{"compound": "Ba2AcUO6", "space_group": "P21/c", "method": "r2SCAN+U", "electron effective mass m* [m_0]": 2.20}
{"compound": "RuRbH2Cl8", "space_group": "#2", "method": "r2SCAN+rVV10", "electron effective mass m* [m_0]": 27.00}
{"compound": "MoKCl6", "space_group": "#8", "method": "r2SCAN+U+rVV10", "electron effective mass m* [m_0]": 1.60}
{"compound": "BiPr3Rb4S8", "space_group": "#166", "method": "r2SCAN+rVV10", "electron effective mass m* [m_0]": 0.69}